Computed values

At the HSE06 (partly with r2SCAN force constants) + T-matrix and Boltzmann transport level, Ga on Si's site in 3C-SiC [F-43m] (charge -1, no free-carrier scattering, 1e20 defects/cm³, 300 K, relaxation-time approximation) (remark: the same calculation in r2SCAN missed its lab check on dopants that give free carriers; the defect's scattering is probably a little low; may not be converged in the phonon mesh) shows a 50% accumulation frequency of the lattice thermal conductivity of 2.7 THz and a phonon mean-free-path threshold below which 50% of heat conduction occurs of 1100 nm.

According to scalar-relativistic PBE0, an isolated pair of neutral V and Sr atoms (lowest electronic state found, head-on collision, by centre-of-mass energy) (remark: not checked against measurements) has a minimum interatomic separation R<sub>min</sub> in a collision at 1000 eV of 0.570 Å and a minimum interatomic separation R<sub>min</sub> in a collision at 3000 eV of 0.3923 Å.

According to r2SCAN+rVV10, yttrium–scandium co-doped tetragonal HfO<sub>2</sub> (P42/nmc), on 3.12% and 3.12% of cation sites respectively, with 1.56% of O sites vacant as compensation (no applied stress, one SQS realization with cell contents Hf<sub>30</sub>YScO<sub>63</sub>) (remark: not checked against measurements; the tetragonal cell is distorted, and is tetragonal only on average) has a min(a<sub>pc</sub>, b<sub>pc</sub>, c<sub>pc</sub>) of 5.057 Å, a second-longest pseudocubic lattice parameter of 5.083 Å and a longest pseudocubic lattice constant of 5.166 Å.

According to r2SCAN, a Ga atom (bonded to 4 O; 3.96 Å from the defect) at an O vacancy holding one H (charge -1; as H on metal; the missing O was bonded to 2 In and 1 Ga; nearest metals Ga at 1.7 Å, In at 2.6 Å, Ga at 3.2 Å, Zn at 3.3 Å and In at 3.5 Å) in low-density a-InGaZnO<sub>4</sub> (ρ = 4.75 g/cm³) (remark: not checked against measurements; a learned potential made the glass; it may ionize in a larger cell; metals trap two of the electrons, and in HSE06 such forms are almost never as stable as charge +1; without the cell's charged background, about 0.2 eV higher per unit of positive charge; with the core hole its sign may differ) has an initial-state Ga 1s core-level binding energy shift relative to the Ga average in the defect-free film of -0.28 eV and a Ga 1s BE shift (initial state only, same atom, defective minus pristine) of 0.05 eV.

At the r2SCAN+rVV10 level, a vacuum-separated Hf<sub>0.5</sub>Zr<sub>0.5</sub>O<sub>2</sub> (001) slab containing 8 cation layers and constructed from the monoclinic structure (space group P21/c) (Hf/Zr alternating plane by plane, lateral cell relaxed, areas of the unrelaxed cut, unpassivated) (remark: not checked against measurements) shows an effective coordination number in cation layer 7, counted from the surface with the higher vacuum level of 6.2 and an effective coordination number in cation layer 8, counted from the surface with the higher vacuum level of 4.9.

At the DD-PBE0 on HSE06 geometries level, As at an interstitial site in diamond cubic silicon (charge 0, spin 1/2, about Cs symmetry, nucleus: Si with 4 Si at 2.31 to 2.38 Å, 2.83 Å from the atom with the most spin, mean of 2 alike) shows a site spin magnetisation (Voronoi-cell integration) of 0.031 electrons.

At the LDA on r2SCAN geometries level, the intrinsic stacking fault (ISF) on (111) in cubic cadmium sulfide [F-43m] shows a −eΔφ across the fault, going toward the cation face (φ = electrostatic potential) of 0.060 eV.

At the HSE06 (relaxed in HSE06) level, interstitial O in amorphous In-Ga-Zn oxide (In:Ga:Zn = 4:2:3) (at a site where it rests at charge 0 as a peroxide ion, with O bonded to In at 2.12 Å, In at 2.20 Å, In at 2.55 Å, and O bonded to Zn at 1.94 Å, In at 2.18 Å, Ga at 2.23 Å) (remark: a learned potential made the glass; not checked against measurements, and a related check on crystals missed; the RPA puts such levels lower in energy; one site in one model; includes a lasting rearrangement of the glass) shows a transition level (0/2-) below E<sub>c</sub> of 0.85 eV.

At the scalar-relativistic PBE0 level, a two-atom system of uncharged B and Tc in free space (lowest state found, E(AB) − E(A) − E(B)) (remark: not checked against measurements) shows a pair interaction energy at an interatomic distance of 0.125 Å of 9914.3 eV, a pair interaction energy at an interatomic distance of 0.15 Å of 7165.1 eV, a pair interaction energy at an interatomic distance of 0.2 Å of 4203.3 eV, a pair interaction energy at an interatomic distance of 0.25 Å of 2720.0 eV, a pair interaction energy at an interatomic distance of 0.3 Å of 1815.1 eV and a pair interaction energy at an interatomic distance of 0.35 Å of 1238.8 eV.

According to LDA, AlN (wurtzite), Mg content 8.33% and Ti content 8.33% of cation sites ((0001) film, -3% biaxial strain, one Al<sub>40</sub>Mg<sub>4</sub>Ti<sub>4</sub>N<sub>48</sub> SQS) (remark: not checked against measurements) has a c-axis longitudinal acoustic velocity with piezoelectric stiffening of 10.76 km/s.

At the r2SCAN level, F_O in a-Al<sub>2</sub>O<sub>3</sub> between platinum electrodes with (111) surfaces (mixed Al/Pt site (2 Al, 1 Pt), 2.5 Å from the electrode's outermost plane at interface 1, 9.9×10¹³ cm⁻²) (remark: one site in one model) shows a number of electrons the electrode gains from the defect, from Bader analysis of 0.42, a nearest-neighbour distance of the F atom (F–Al) of 1.88 Å and a Bader charge of the F atom of -0.93 e.

According to harmonic transition-state theory on RPBE//rev-vdW-DF2, the reaction Al(CH3)* → Al* + CH3* on Rh(211) has a log10 k<sub>fwd</sub> (s⁻¹) at 200 °C of 6.1, a log10 k<sub>fwd</sub> (s⁻¹) at 300 °C of 7.1, a log10 k<sub>fwd</sub> (s⁻¹) at 400 °C of 7.8 and a 300 °C reverse rate constant per site at unit coverages, log10(k/s⁻¹) of 9.4.

At the LC-ωPBE-D3(BJ)/SMD//B3LYP-D4 level, the aqueous oxidation of the Si-Si bond of SiH-Si under the dimer of a nine-atom cage cut from Si(100) and capped with H (a cluster model of silicon) by HO2⁻ (alternative path (not the lowest found) via multi-step oxidation, 3 extra explicit waters, 1 M etchant) (remark: this method missed its lab check) shows an activation free energy at 25 °C (largest rise from the reactants or any earlier minimum) of 70.4 kJ/mol.

At the r2SCAN-D4//ωB97X-D3(BJ) level, the gas-phase ion-pair formation e⁻ + CF2ICF2I → CF2I⁺ + CF2I⁻ + e⁻ (parent molecule: tetrafluoro-1,2-diiodoethane) (remark: not checked against measurements) shows a thermochemical onset at 0 K of 9.13 eV.

At the r2SCAN level, interstitial Ta in ScAl7N8 [Cm] (an ordered alloy) (remark: this charge state isn't settled) shows a Bader charge on Ta for defect charge state q = +2 of 1.18 e and a Bader charge on Ta for defect charge state q = +1 of 0.68 e.

At the HSE06 level, Mg at an interstitial site in 2H-molybdenum diselenide (remark: a further charge may be stable; a lower state may be missing; this method missed its lab check) shows a highest stable charge q of 2 e and a lowest stable defect charge state of 0.00 e.

At the r2SCAN level, an O atom (bonded to 1 Ga and 2 Zn at 1.81 to 1.93 Å) in non-crystalline Ga-Zn oxide of metal composition Ga:Zn = 1:5 (defect-free, melt-quenched sample 1) (remark: such values missed their lab check; a learned potential made the glass) shows a ¹⁷O C_Q of 3.86 MHz and a quadrupole asymmetry parameter η of 0.66.

At the transition-state theory on r2SCAN+rVV10 level, (tert-butylimido)tris(dimethylamido)tantalum adsorbed on clean (110) facet of Mo (surface cell area 1.12 nm², p = 10 Pa) shows a lg θ<sub>eq</sub> for molecular adsorption at 250 °C, with no reactions considered of 0.0.

According to optB88-vdW//rev-vdW-DF2, the reaction Ta((CH3)3CN)(N(CH3)2)3(NH3)* → Ta((CH3)3CN)(N(CH3)2)3(NH2)* + H* on N-terminated ε-TaN(10-11) (remark: this method puts whole depositions too far uphill) has a reaction energy with each species adsorbed separately of -1.65 eV.

According to PBEsol ΔSCF on r2SCAN+rVV10 geometries, a C atom (bonded to 3 H and Al, and to Ru of the surface; C-Al 2.11 Å, C-surface Ru 2.34 Å) of intact adsorbed AlMe3 on bare Ru(0001) (coverage 0.99 per nm²) (remark: not checked against measurements; at best metastable, as a reacted form is lower) has a vacuum-referenced C 1s BE shift (adsorbate-free substrate's work function added) from the vapor-phase AlMe3 value for C with bonds to 3 H and Al of -0.34 eV.

According to optB88-vdW//rev-vdW-DF2, the formation of NH<sub>2</sub>* and HCl* from NH<sub>3</sub>* and Cl* on Si-terminated MoSi<sub>2</sub>(10-11) (hexagonal phase) (remark: the same calculation in rev-vdW-DF2 missed its lab check; the barrier may be too low, as DFT didn't follow the whole path) has an activation barrier with respect to the separately adsorbed reactants of 1.40 eV.

At the ωB97M-V//ωB97X-D3(BJ) level, the gas-phase reaction Si(CH3)3(N(CH3)2) + cyclo[CH2SiH2CH2SiH2] → Si(CH3)3(CH2SiH2CH2SiH2N(CH3)2) (second reactant: a molecular model of a carbosilane ring of two Si; surface modeled: a low-k organosilicate) (remark: not checked against measurements) shows a Δ<sub>r</sub>H(298 K) of -93.9 kJ/mol, a ΔG of reaction at 100 °C and 1 bar of -30.8 kJ/mol, a ΔG of reaction at 200 °C and 1 bar of -13.0 kJ/mol, a ΔG of reaction at 300 °C and 1 bar of 4.9 kJ/mol and a ΔG of reaction at 400 °C and 1 bar of 22.8 kJ/mol.

At the PBE0-D3(BJ)//ωB97X-D3(BJ) level, the reactant complex of the gas-phase abstraction Ir(acac)(CO)2 + OH → Ir(CH3C(O)CHC(CH2)O)(CO)2 + H2O (doublet; acac: acetylacetonate) (remark: not checked against measurements) shows a ΔH(298 K) relative to separated reactants of -98.9 kJ/mol.

According to rev-vdW-DF2, the surface reaction Co(CO)<sub>3</sub>(NO)_ads → Co(CO)<sub>3</sub>_ads + NO_ads at the Al/Co-terminated (110) surface of CoAl (remark: this method missed its lab check; the program warned about an electronic state; no saddle was found on the path) has a maximum energy along the proposed reaction path, relative to the adsorbed reactant of 0.12 eV and an apparent activation energy along the proposed path, relative to the reactant in the gas phase of -2.73 eV.

According to HSE06, a C atom occupying an O lattice site in α-quartz silica (charge 0, spin 1, about C1 symmetry, nucleus: C with 2 Si at 1.79 Å, part of the defect and with the most spin) has an A<sub>iso</sub>(¹³C) of 99.8 MHz, a dipolar part of the ¹³C hyperfine interaction, (A∥ − A<sub>iso</sub>)/2 of -36.9 MHz, a site spin magnetisation (Voronoi-cell integration) of 1.700 electrons, a s-projected spin magnetization within the atom's PAW sphere of 0.057 electrons and a p contribution to the site's PAW-sphere spin magnetisation of 0.803 electrons.

At the scalar-relativistic CCSD(T) level, a two-atom system of uncharged Co and Tc in free space (lowest electronic state found, head-on collision, vs. center-of-mass energy) (remark: not checked against measurements) shows a minimum interatomic separation R<sub>min</sub> in a collision at 100 eV of 1.006 Å, a minimum interatomic separation R<sub>min</sub> in a collision at 300 eV of 0.800 Å, a minimum interatomic separation R<sub>min</sub> in a collision at 1000 eV of 0.601 Å and a minimum interatomic separation R<sub>min</sub> in a collision at 3000 eV of 0.4228 Å.

At the scalar-relativistic MP2 level, a two-atom system of uncharged Ni and Hg in free space (lowest electronic state found, head-on collision, vs. center-of-mass energy) (remark: not checked against measurements) shows a minimum interatomic separation R<sub>min</sub> in a collision at 30 eV of 1.400 Å, a minimum interatomic separation R<sub>min</sub> in a collision at 100 eV of 1.131 Å and a minimum interatomic separation R<sub>min</sub> in a collision at 300 eV of 0.889 Å.

At the r2SCAN-D4//ωB97X-D3(BJ) level, the ligand-exchange pathway from Nb(CH<sub>3</sub>O)<sub>5</sub> + Al(CH<sub>3</sub>)<sub>3</sub> to Nb(CH<sub>3</sub>O)<sub>4</sub>(CH<sub>3</sub>) + Al(CH<sub>3</sub>O)(CH<sub>3</sub>)<sub>2</sub> in the gas phase (remark: not checked against measurements) shows a Δ<sub>r</sub>H(298 K) of -3.0 kJ/mol.

According to optB88-vdW//rev-vdW-DF2, AlH<sub>3</sub>_ads → AlH<sub>2</sub>_ads + H_ads on aluminum-terminated theta-phase CuAl<sub>2</sub>(001) (remark: the same calculation in rev-vdW-DF2 missed its lab check; the saddle is mainly another motion than the bond's breaking) has an activation energy from the adsorbed reactant of 0.48 eV and a transition-state energy relative to the gas-phase reactant of -1.44 eV.

According to PBE0-D3(BJ)//ωB97X-D3(BJ), the gas-phase dissociation TiCl2(OMe)2 → TiCl2(OMe) + OCH3 (remark: not checked against measurements) has a dissociation energy at 0 K of 3.83 eV.

At the harmonic transition-state theory on optB88-vdW//rev-vdW-DF2 level, the reaction Ti(C6H6)* → Ti* + C6H6* on Al-terminated γ-TiAl(110) (remark: the same calculation in rev-vdW-DF2 missed its lab check on barriers) shows a log10 k<sub>fwd</sub> (s⁻¹) at 200 °C of -10.2, a log10 k<sub>fwd</sub> (s⁻¹) at 300 °C of -6.0, a log10 k<sub>fwd</sub> (s⁻¹) at 400 °C of -3.0 and a 300 °C reverse rate constant per site at unit coverages, log10(k/s⁻¹) of 8.9.

At the r2SCAN level, a Zn atom (bonded to 4 O; 2.91 Å from the defect) at an O vacancy holding one H (charge +1; as H on metal; the missing O was bonded to 2 Ga and 2 Zn; nearest metals Ga at 1.7 Å, Zn at 2.5 Å, Zn at 2.7 Å, Zn at 3.4 Å and Ga at 3.6 Å) in non-crystalline Ga-Zn oxide of metal composition Ga:Zn = 1:2 (remark: such values missed their lab check; a learned potential made the glass; includes a lasting rearrangement of the glass) shows a ⁶⁷Zn quadrupolar coupling constant C_Q of 34.6 MHz and a quadrupole asymmetry parameter η of 0.66.